Calculated properties

Task: estimate the LAK on r2SCAN geometries result for an O atom (bonded to 1 Ga and 3 Zn at 1.93 to 2.36 Å) in a-InGaZnO4 at a low density of 5.53 g/cm³ (pristine, quenched model 5) (remark: such values missed their lab check; a learned potential made the glass).
Answer: quadrupole coupling C_Q of ¹⁷O 3.44 MHz

Q: What does r²SCAN give for an O atom (bonded to 4 In; to 3 In without the defect; 2.60 Å from the defect) at interstitial H (charge -1; as H on metal; nearest metals In at 1.8 Å, In at 2.0 Å, Ga at 2.8 Å, In at 3.0 Å and Ga at 3.7 Å) in amorphous ternary oxide containing indium and gallium in a mole ratio of 3 to 1 (remark: such values missed their lab check; a learned potential made the glass; usually not the lowest form at this charge)?
A: The quadrupole coupling C_Q of ¹⁷O is -2.16 MHz and the field-gradient asymmetry η is 0.67.

Q: What does r²SCAN give for an O atom (bonded to 3 In and 1 Zn; 3.31 Å from the defect) at interstitial H (charge +1; as a hydroxyl; nearest metals In at 2.6 Å, In at 2.7 Å, Zn at 2.9 Å, In at 3.2 Å and In at 3.3 Å) in amorphous oxide with a metal composition of In:Ga:Zn = 4:2:3 (remark: such values missed their lab check; a learned potential made the glass)?
A: The quadrupole coupling C_Q of ¹⁷O is 2.39 MHz and the field-gradient asymmetry η is 0.75.

Q: What does r²SCAN give for an O atom (bonded to 3 In; 1.72 Å from the defect) at interstitial H (charge +1; as a hydroxyl; nearest metals In at 2.4 Å, In at 2.6 Å, In at 2.8 Å, In at 2.9 Å and In at 3.4 Å) in amorphous In-Ga-Zn oxide (In:Ga:Zn = 3:1:2) (remark: such values missed their lab check; a learned potential made the glass)?
A: The quadrupole coupling C_Q of ¹⁷O is 3.80 MHz and the field-gradient asymmetry η is 0.59.